Simulation summary

Compound  Space group  System  Theory  Remark  Result
Ge(100)-(2×1), with one Cl on each dimer atom  -  etch step Cl2(g) → Cl (on its neighbour Ge) + Cl (on the site's own Ge), with the surface's Ge-Ge (the named bond) parted (the first reaction of Cl2 near the Ge-Ge back bond of (*Ge)2GeCl2; once the site has reacted with 1 Cl2), 1.28 nm² cell  RPBE//r²SCAN+rVV10  not checked against measurements; includes the strain of a crowded layer  adsorption energy of the unreacted molecule (negative = exothermic) 0.17 eV; ΔE from the separated reactants to the product -1.13 eV
wz-GaN with Hf and compensating vacancies on 18.8% and 6.25% of the cation lattice sites, respectively  -  stress-free, one quasi-random Ga36Hf9N48 cell, single domain  DFT-LDA  not checked against measurements  stress-form piezoelectric constant (e31) -0.45 C/m2; stress-form piezoelectric constant (e15) -0.31 C/m2; e31,f piezoelectric coefficient of a substrate-clamped film -1.21 C/m2
gaseous SiMe3Et  -  name: ethyltrimethylsilane  r²SCAN-D4//ωB97X-D3(BJ)  not checked against measurements  vertical ionization energy 9.50 eV; adiabatic ionization potential 8.52 eV
extra hydrogen atom in an interstitial position near the boundary between HfO2/SiO2 and the (001) face of Si0.75Ge0.25 strained to match silicon  -  1.6 Å into the amorphous SiO2 from interface 1, the upper (001) face of Si0.75Ge0.25 against SiO2, bonded to 1 O at charge +1, bonded to 1 Si at charge -1, Fermi level at the VBM of Si0.75Ge0.25, against H2 molecules  r2SCAN meta-GGA  one site in one model; a lower state of another sort isn't counted; its depth differs with its charge; not checked against measurements  formation energy (q = +1) 1.52 eV
the gas-phase reaction ZnMe(CH2Ph) → ZnMe + CH2Ph  -  -  a collision-limit estimate on ωB97M-V//PBE0-D3(BJ)  not checked against measurements  upper-limit estimate of log10(k∞ / s⁻¹) at T = 200 °C -10.2; upper-limit estimate of log10(k∞ / s⁻¹) at T = 300 °C -5.2; upper-limit estimate of log10(k∞ / s⁻¹) at T = 400 °C -1.7
elemental iodine  No. 71  r2SCAN structure, axes a < b < c  r²SCAN + SOC  without dispersion, so weakly bound layers or chains may lie too far apart; the lattice has imaginary phonons at 295 K in one or more functionals  ρ₀λ product along a (constant mean free path approximation) 7.51 ×10⁻¹⁶ Ω m²; resistivity–mean free path product for transport along b, constant-λ approximation 21.5 ×10⁻¹⁶ Ω m²; ρ₀λ product along c (constant mean free path approximation) 1010 ×10⁻¹⁶ Ω m²; ratio λ/⟨σ⟩ of mean free path to direction-averaged conductivity (constant λ) 16.6 ×10⁻¹⁶ Ω m²
CH3CH(CH3)O* on Mo(110)  -  -  RPBE//rev-vdW-DF2  the same calculation in rev-vdW-DF2 missed its lab check  reaction energy to form it from the gases CH4, H2O and H2 1.69 eV
Si(OH)3-OAs(OH)2 + H3PO4 reaction (aqueous, Si-O cleavage, As-doped oxide cluster model)  -  3 further explicit waters, etchant at 1 mol/L, associative path  ωB97M-V/C-PCM//B3LYP-D4  this method missed its lab check  Gibbs free energy of association of the separated reactants into the reactant complex at 25 °C 20.7 kJ/mol; ΔG_TS1 relative to the sum of the isolated reactants (Si–O bond making, T = 25 °C) 64.0 kJ/mol; G_rel of the 1st intermediate (adduct, T = 25 °C, referenced to separated reactants) 49.4 kJ/mol; Gibbs free energy of the second intermediate (adduct) relative to the separated reactants at 25 °C 53.3 kJ/mol; free energy at 25 °C of the third activated complex (cleavage of the Si-O bond) with the separated reactants taken as zero 57.0 kJ/mol; ΔG(separated reactants → product complex) at 25 °C 8.4 kJ/mol
bare Ru(0001)  -  reaction RuO4 → RuO3* + O* at a full inhibitor layer of thiophene (bound by thiophene → C4H4S*; 2.5 per nm²), less one molecule per cell,, 1.57 nm² cell, gas at 10 Pa  transition-state theory on r²SCAN+rVV10  not checked against measurements; an unconfirmed saddle; other bonds change too; with estimated vibrations  log10 of the net rate per site in s⁻¹ at 150 °C, for this reaction in the absence of competing ones 4.3; log10 of the net rate per site in s⁻¹ at 250 °C, for this reaction in the absence of competing ones 4.3; log10 of the net rate per site in s⁻¹ at 350 °C, for this reaction in the absence of competing ones 4.2
gaseous MnBr(CO)5⁻  -  doublet, anion of: bromopentacarbonylmanganese  ωB97X-D3(BJ)  -  Hirshfeld charge on Mn -0.11 e; Hirshfeld charge on Br -0.53 e; lowest sum of C and O Hirshfeld charges within one carbonyl ligand -0.14 e; maximum Hirshfeld partial charge among the CO ligands -0.05 e; Hirshfeld atomic spin population of manganese 0.53; Hirshfeld atomic spin population of bromine 0.22
TiN(100) (clean surface)  -  reaction InMe3 → C3H8In* + H* (by C-H scission, on the surface's metal atoms; InMe3 = trimethylindium), 1.16 nm² cell  rev-vdW-DF2//r²SCAN+rVV10  not checked against measurements  adsorbed-product state energy with respect to the isolated reactants -0.01 eV
amorphous mixed oxide of indium, gallium and zinc in the atomic proportions 1:1:2  -  Zn atom (bonded to 5 O at 1.99 to 2.18 Å), defect-free, quenched sample 3  LAK on r²SCAN geometries  such values missed their lab check; a learned potential made the glass  ⁶⁷Zn C_Q 23.4 MHz